DFT results

## (120)-oriented PdPtS<sub>2</sub> surface (space group P4<sub>2</sub>/m, #84)
DFT-r2SCAN results
remark: may be polar
surface energy per unit area: 0.98 J/m2

## Ra<sub>2</sub>Ba<sub>4</sub>Er<sub>3</sub>Pa<sub>3</sub>O<sub>18</sub> (space group C2/m, #12)
r²SCAN+rVV10 results
crystallographic density D<sub>x</sub>: 8.30 g cm⁻³
energy relative to the most stable decomposition products: 3 meV atom⁻¹

## W<sub>4</sub>Mo<sub>3</sub>Te<sub>6</sub>S<sub>8</sub> (space group R3, #146)
r²SCAN+rVV10 results
net spin moment: 0.00 μB per atom

## L12 MnNi<sub>3</sub>
DFT-r2SCAN results
heat of formation: -0.20 eV per atom

## InI3 (space group P21/c)
DFT-r2SCAN results
mean atomic volume: 47.4 Å³ per atom

## TiGeVO6 (space group P42nm)
r²SCAN+U results
largest atomic magnetic moment: 0.81 μ_B
magnetization: 0.00 T
magnetic energy difference ΔE = E<sub>other</sub> − E<sub>FM</sub> (lowest-energy other order): -5 meV per magnetic atom

## skutterudite LaRu<sub>4</sub>P<sub>12</sub>
DFT-r2SCAN results
net spin moment: 0.00 μB per atom

## (101)-oriented ScGaAl<sub>2</sub> surface (space group P4/mmm, #123)
DFT-r2SCAN results
surface energy per unit area: 1.39 J/m2

## AlCrV<sub>2</sub>O<sub>8</sub> (space group P-1, #2)
r²SCAN+U, with HSE06's ε∞ results
static ε<sub>r</sub>: 24.2

## T12-elemental silicon
r²SCANh results
theoretical bandgap: 1.41 eV
experimental value: Si (cubic, Fd-3m): band gap = 1.11 eV

## ScTi6Sn4 (space group R-3m)
DFT-r2SCAN results
crystallographic density D<sub>x</sub>: 6.16 g cm⁻³
energy relative to the most stable decomposition products: -8 meV atom⁻¹
cohesive energy: 4.54 eV per atom
electronic density of states at the Fermi level N(E<sub>F</sub>): 0.69 per eV per atom

## RbSnBi (space group I-42d), (001) surface
DFT-r2SCAN results
VBM depth below vacuum: 3.21 eV

## Y<sub>3</sub>N<sub>2</sub>S (space group P-3m1, #164)
r²SCAN, for the best-conducting or the mean polarisation results
photon energy for an interband contribution of 1 to the imaginary permittivity (light polarized along the best-conducting direction or polarization-averaged): 0.69 eV
lowest plasmon resonance energy (max-conductivity or avg. polarization): 1.91 eV

## CaMgAlSiP (space group P3m1)
DD-RSH-CAM results
theoretical bandgap: 0.91 eV

## LiCa<sub>2</sub>Pd<sub>6</sub> (space group Fm-3m, #225)
DFT-r2SCAN results
B<sub>0</sub>: 88 GPa

## MoFe<sub>5</sub>Al<sub>2</sub> (space group R-3m, #166)
revTPSS results
heat of formation: -0.17 eV per atom